r2SCAN+U predicts that SrCaFe4O7 (No. 9) has a net spin moment of 0.00 μB/atom.